V2Cd2O7 in P-31m, trigonal; r²SCAN+U; calculated density: 3.99 g/cm³
Fe2Co2Cs3O8 in C2, monoclinic; r²SCAN+U; calculated density: 4.38 g/cm³; energy above the lowest-energy combination of other phases: 35 meV/atom
SnSr2Te3 in I4/mmm, tetragonal; r²SCAN+rVV10; calculated density: 5.28 g/cm³; cohesion energy: 3.90 eV/atom
ZrCu3Cs2F12 in R-3m, rhombohedral; r²SCAN; calculated density: 4.26 g/cm³; energy above the lowest-energy combination of other phases: 1 meV/atom; cohesion energy: 4.39 eV/atom
AgBa2SbO6 in Fm-3m, cubic; r²SCAN; calculated density: 6.99 g/cm³; cohesion energy: 4.53 eV/atom; density of states at the Fermi level: 0.207 per eV per atom
Ba2ScOsO6 in Fm-3m; HSE; calculated density: 7.48 g/cm³
GdAgRb2Cl6 in Fm-3m, cubic; r²SCAN+rVV10; calculated density: 3.61 g/cm³; energy above the lowest-energy combination of other phases: 42 meV/atom; cohesion energy: 3.84 eV/atom
SbF3 in I-43m; r²SCAN+D4; calculated density: 3.65 g/cm³; energy above the lowest-energy combination of other phases: 43 meV/atom [expt.: SbF3 (orthorhombic, Ama2): density = 4.379 g/cm³ (294 K)]